Computed values

[r2SCAN] Sc6AlSn2 (P-62m): interband contribution to ε_2 at 0.5 eV = 27, interband contribution to ε_2 at 0.75 eV = 19, interband contribution to ε_2 at 1 eV = 13, interband contribution to ε_2 at 1.25 eV = 21, interband contribution to ε_2 at 1.5 eV = 27, interband contribution to ε_2 at 2 eV = 17